Calculated properties

* monoclinic BeCN$_2$ [P2$_1$/c, #14]: AFQMC on cohesion (with the RPA's size correction) AFQMC cohesive energy 5.76 eV per atom, proportion of the cohesion energy arising from correlation effects 36 %
* orthorhombic BrF$_3$ (bromine trifluoride) [Cmc2$_1$, #36]: AFQMC on cohesion (with the RPA's size correction) AFQMC cohesive energy 1.81 eV per atom, proportion of the cohesion energy arising from correlation effects 98 %
* beta-Si3N4 [P63/m]: AFQMC on cohesion (with the RPA's size correction) AFQMC cohesive energy 6.09 eV per atom, proportion of the cohesion energy arising from correlation effects 36 %; vs measured: Si3N4 (hexagonal): cohesive energy = 5.93 eV per atom (atomization energy from thermochemical data at 298 K)
* monoclinic RbCa(NH$_2$)$_3$ [C2/c, #15]: AFQMC on cohesion (with the RPA's size correction) AFQMC cohesive energy 3.42 eV per atom, proportion of the cohesion energy arising from correlation effects 36 %
* triclinic LiBeBO$_3$ [P$\bar{1}$, #2]: AFQMC on cohesion (with the RPA's size correction) AFQMC cohesive energy 5.99 eV per atom, proportion of the cohesion energy arising from correlation effects 26 %
* LiCaN [Pnma]: AFQMC on cohesion (with the RPA's size correction) AFQMC cohesive energy 3.49 eV per atom, proportion of the cohesion energy arising from correlation effects 49 %
* wurtzite aluminum nitride: AFQMC on cohesion (with the RPA's size correction) AFQMC cohesive energy 5.84 eV per atom, proportion of the cohesion energy arising from correlation effects 34 %; vs measured: cohesive energy = 5.76 eV per atom (heats of formation)
* anticotunnite lithia: AFQMC on cohesion (with the RPA's size correction) AFQMC cohesive energy 3.96 eV per atom, proportion of the cohesion energy arising from correlation effects 36 %; vs measured: Li2O (Fm-3m): cohesive energy = 4.01 eV per atom (heats of formation)
* rosiaite (lead metaantimonate): AFQMC on cohesion (with the RPA's size correction) AFQMC cohesive energy 4.35 eV per atom, proportion of the cohesion energy arising from correlation effects 55 %
* monoclinic AlSbO$_4$ (aluminum antimonate) [P2/c, #13]: AFQMC on cohesion (with the RPA's size correction) AFQMC cohesive energy 5.21 eV per atom, proportion of the cohesion energy arising from correlation effects 42 %
* cubic CsRb$_2$As [Fm$\bar{3}$m, #225]: AFQMC on cohesion (with the RPA's size correction) AFQMC cohesive energy 1.71 eV per atom, proportion of the cohesion energy arising from correlation effects 71 %
* γ-cuprous chloride: AFQMC on cohesion (with the RPA's size correction) AFQMC cohesive energy 3.15 eV per atom, proportion of the cohesion energy arising from correlation effects 41 %; vs measured: cohesive energy = 143 kcal/mol, or 3.1 eV per atom